Calculated properties

Formula & Space group & Case & Method & Remark & Result \\
\hline
V3S4 & P63/m & (10-10) surface, ending in half a plane of S over V & r2SCAN & - & E_vac − EF 5.25 eV \\
Zn4InGaO7 & P63/mmc & (0001) surface, ending in half a plane of GaO over O, from the bulk band edges & HSE06 & - & valence band maximum below the vacuum level 7.13 eV \\
La2SiO5 & C2/c & (001) facet, terminated by La over O, from the bulk band edges & HSE06 & - & electron affinity χ -0.54 eV \\
Li7NbO6 & R3 & self-trapped hole polaron & r2SCAN & The perfect crystal gains by a distortion that a defect or a carrier set off in another calculation, so it is probably unstable at 0 K, and these numbers are for the undistorted form & polaron stabilization energy 0.87 eV; level energy relative to the VBM (E − E_VBM) 2.35 eV; strain energy of the distorted lattice 1.48 eV; hopping barrier 0.48 eV \\
MgCuP & Pnma & Si dopant on a P site (Si_P), under the most favorable growth conditions for the defect & r2SCAN with HSE06 band edges & - & formation energy in the 0 charge state with the Fermi level at the valence band maximum 1.52 eV; formation energy in the -1 charge state with the Fermi level at the valence band maximum 1.53 eV \\
Y2Pd2In & P4/mbm & (110) facet, terminated by Y over 2 In and, on the other side, terminated by Pd over Y2Pd2 & r2SCAN & - & mean specific surface energy 1.31 J/m^2; half the trace of the mean surface stress tensor (tensile positive) 1.1 N/m \\
CdAl4Sb4S & R3m & electron trapped by its own lattice distortion & r2SCAN+rVV10 & no self-trapped carrier was found & polaron stabilization energy 0.00 eV \\
BaZn3(BO3)2F2 & P-3 & (10-10) facet, terminated by ZnF (out of ZnBF) over O, B (out of ZnBF) and O, from the bulk band edges & r2SCAN & - & valence band maximum below the vacuum level 7.68 eV \\